CuAuPt₂ (P4mm) was studied in r²SCAN-L, where its density of states N(E) averaged over approximately EF ± 0.2 eV equals 0.850 states/eV per atom and its average Fermi velocity equals 4.135 10⁵ m/s.
PdNiCuSi (I-4m2) (on the lattice of PdNiCuGa) was studied in LDA, where its density of states N(E) averaged over approximately EF ± 0.2 eV equals 0.498 states/eV per atom, its average Fermi velocity equals 5.578 10⁵ m/s and its largest on-site spin moment equals 0.000 Bohr magnetons.
Within vdW-DF-cx, GaZr₂ (P6₃/mmc) is found to have a density of states N(E) averaged over approximately EF ± 0.2 eV of 0.942 states/eV per atom.
Within PBEsol, PdPtHf₄ (P4/mmm) (-2.4% uniaxial strain parallel to [001]) is found to have a density of states N(E) averaged over approximately EF ± 0.2 eV of 0.501 states/eV per atom, a strain-induced change in total energy of 3.375 meV/atom and a uniaxial stress σ (positive in tension) of -2.599 GPa.
Within PBEsol, PtPdCu₈ (P4/m) (fixed Ir₈PdPt cell) is found to have a density of states N(E) averaged over approximately EF ± 0.2 eV of 0.426 states/eV per atom.
Within rSCAN, Zn₂Pd₂MgBa (P3̄m1) is found to have a density of states N(E) averaged over approximately EF ± 0.2 eV of 0.409 states/eV per atom.
GaPt₂Ag₄Ge (P6̄m2) was studied in PBEsol, where its density of states N(E) averaged over approximately EF ± 0.2 eV equals 0.427 states/eV per atom.
AlPtSr₂ (R3m) (-2% uniaxial strain parallel to [112̄0]) was studied in rev-vdW-DF2, where its density of states N(E) averaged over approximately EF ± 0.2 eV equals 0.804 states/eV per atom and its average Fermi velocity equals 4.121 10⁵ m/s.
Within LDA, Al₄W₃Nb (Pm) is found to have a density of states N(E) averaged over approximately EF ± 0.2 eV of 0.470 states/eV per atom.
Within PBEsol, NbVCN (R3̄m) is found to have a density of states N(E) averaged over approximately EF ± 0.2 eV of 0.446 states/eV per atom, a VRH shear modulus G of 173.5 GPa, a polycrystalline Young's modulus (Hill) of 439.7 GPa, an elastic stiffness coefficient c11 of 553.0 GPa, an elastic stiffness coefficient c12 of 192.4 GPa and an elastic stiffness coefficient c13 of 202.9 GPa.
Within PBEsol, Au₃Nb₂Ta (P4/mmm) (fixed TaNb₂Rh₃ cell) is found to have a density of states N(E) averaged over approximately EF ± 0.2 eV of 0.635 states/eV per atom, an isotropically averaged Drude plasma energy of 7.101 eV, a free-carrier plasma energy in the ab plane of 7.875 eV, an intraband plasma energy for polarisation parallel to the c axis of 5.219 eV, a direction-averaged ρλ of 7.192 10⁻¹⁶ Ω m² and an ab-plane ρ × λ of 5.628 10⁻¹⁶ Ω m².
AuPtZr₂ (P4/mmm) was studied in PBEsol, where its density of states N(E) averaged over approximately EF ± 0.2 eV equals 0.991 states/eV per atom, its average Fermi velocity equals 5.181 10⁵ m/s, its elastic stiffness coefficient c11 equals 183.6 GPa, its elastic stiffness coefficient c12 equals 105.2 GPa, its elastic stiffness coefficient c13 equals 163.9 GPa and its elastic stiffness coefficient c33 equals 245.9 GPa.